First-principles data

hexagonal Ca3S2Se (P-6m2), (11-20) surface plane, thickness t = 6.0 Å by HSE06@PBE -> electron affinity (EA) 2.26 eV
monoclinic Bi4SeTe5 (Pm), 2D sheet, 2-layer slab by PBE+D3 (remark: doubtful) -> electron affinity (EA) 4.68 eV
SnGeSSe (Pmc21), sheet, 3 layers by PBE (remark: doubtful) -> electron affinity (EA) 4.22 eV
m-ZrLi2O3, (010) surface plane, thickness t = 13.6 Å by HSE06@PBE -> electron affinity (EA) 1.80 eV
tetragonal PbMgO2 (P4/nmm), (100) surface plane, thickness t = 4.0 Å by LAK -> electron affinity (EA) 2.83 eV
InBiSe3, Ga incorporated on the In sublattice (Ga_In) in a sheet, in-plane ε_xx = ε_yy = -0.8%, 1/7 substitution by r2SCAN (remark: doubtful) -> electron affinity (EA) 4.83 eV
cubic PtNa2H6 (Fm-3m), (111) surface plane, thickness t = 12.5 Å by r2SCAN -> electron affinity (EA) 1.93 eV
monoclinic SnGeSb4Te8 (C2/m), 2D sheet, 2-layer slab by LDA -> electron affinity (EA) 4.48 eV